Calculations on HfS7SeSn3 (R3m) (biaxial ε_∥ = -0.8%, (0001) plane) with HSE06 yield a calculated band gap of 1.48 eV.
Calculations on BeMgS6Zn4 (Cm) with evGW0@r2SCAN yield a calculated band gap of 4.45 eV.
In experiments on Si2W (hexagonal, P6222), the band gap is 0.4 eV (film, resistivity vs temperature). Calculations on C40 Si2W (uniaxially strained by +0.8% along [1-100]) with LDA+SOC yield a calculated band gap of 0.00 eV.
With r2SCAN+rVV10+SOC, we obtain for Ag2Au4InMg4Pb (P2/m) a calculated band gap of 0.00 eV.
Calculations on Al4PAs3 (Amm2) (on the lattice of Ga4PAs3) with r2SCAN yield a calculated band gap of 1.63 eV.
With HSE06+D3, we obtain for C18H10Cl2Sb2 (P21/c) a calculated band gap of 3.48 eV.
Calculations on Pb3CdS4 (Pmn21) with HSE06 yield a calculated band gap of 1.07 eV.
With HSE06, we obtain for InSSc2 (R-3m) (uniaxially strained by +3% along [1-100]) a calculated band gap of 0.00 eV.
Calculations on Al4Ga4S4SeTe3 (P3m1) (uniaxially strained by -3% along [11-20]) with rev-vdW-DF2 yield a calculated band gap of 0.64 eV.
Calculations on C2GeSnV4 (P-6m2) with PBEsol yield a calculated band gap of 0.00 eV.
Experimentally, TiRu (Pm-3m) has a band gap of 0 eV (B2, a metal, no gap). With LDA, we obtain for B2 TiRu (Pm-3m) a calculated band gap of 0.00 eV.
Experiment gives Al2O3 (α, R-3c) at ambient pressure a band gap of 8.8 eV (300 K). Calculations on post-perovskite Al2O3 (1.5 GPa) with AM05 yield a calculated band gap of 4.66 eV.